Computed values

ordered Hf0.5Zr0.5O2 (Pc), Al_Zr, spin state with total moment 1 μB for defect charge 0 and 0 μB for defect charge -1 | r²SCAN (remark: the same atoms are lower as another defect; from an extrapolated curve; such barriers missed their lab check, and real ones can be far lower) | Marcus capture barrier (electron capture at charge 0) 1.90 eV
zinc-blende Si0.5Ge0.5 (F-43m), nearest-neighbor V_Si–P_Si pair, atomically ordered alloy, net magnetization 2 μB/cell (q = -1), 1 μB/cell (q = -2) | DD-r2SCAN (remark: the same atoms are lower as another defect; the spin is unsure; such barriers missed their lab check, and real ones can be far lower) | Marcus capture barrier (electron capture at charge -1) 0.01 eV | Marcus capture barrier (hole capture at charge -2) 0.65 eV
monoclinic HfO2 (P21/c), Ba on Hf's site next to Ta on Hf's site, net spin 1 μB at charge 0 and 0 μB at charge -1, in a metastable form at charge -1 | DD-r2SCAN (remark: one charge is never the lowest (negative U); the host also self-traps holes; such barriers missed their lab check, and real ones can be far lower) | Marcus capture barrier (hole capture at charge -1) 0.02 eV
cubic diamond (C), S_C, spin state with total moment 0 μB for defect charge 0 and 1 μB for defect charge -1 | DD-r2SCAN (remark: a lower electronic state was found; such barriers missed their lab check, and real ones can be far lower) | Marcus capture barrier (electron capture at charge 0) 0.00 eV
C-type Sc2O3, N_O, net spin moment: 1 μB for charge +4, 2 μB for charge +3, metastable defect configuration for charge +3 | r²SCAN (remark: it has rearranged away from the named sites; one charge is never the lowest (negative U); a lower electronic state was found; such barriers missed their lab check, and real ones can be far lower) | Marcus capture barrier (electron capture at charge +4) 0.15 eV | classical capture barrier from the configuration-coordinate curves (hole capture at charge +3) 0.56 eV | Marcus capture barrier (hole capture at charge +3) 0.54 eV
wurtzite AlN (P63mc), Zn on Al's site next to a vacancy of Al, net spin 3 μB at charge -1 and 2 μB at charge -2 | DD-r2SCAN (remark: the spin is unsure; the pair isn't bound at some charges; the carrier moves to other atoms on the way, and a lower barrier may exist; such barriers missed their lab check, and real ones can be far lower) | Marcus capture barrier (hole capture at charge -2) 1.49 eV
alpha-quartz GeO2, Ti_Ge, spin state with total moment 1 μB for defect charge +1 and 0 μB for defect charge 0 | DD-r2SCAN (remark: the same atoms are lower as another defect; the carrier changes its orbital on the way; such barriers missed their lab check, and real ones can be far lower) | Marcus capture barrier (hole capture at charge 0) 0.00 eV
quartz (SiO2) (P3221), nearest-neighbor V_O–Al_Si pair, net spin moment: 0 μB for charge +1, 1 μB for charge 0, metastable defect configuration for charge +1 | DD-r2SCAN (remark: it has rearranged away from the named sites; one charge is never the lowest (negative U); other motions may carry the capture; the carrier changes its orbital on the way; one vibration describes it poorly; such barriers missed their lab check, and real ones can be far lower) | Marcus capture barrier (electron capture at charge +1) 0.32 eV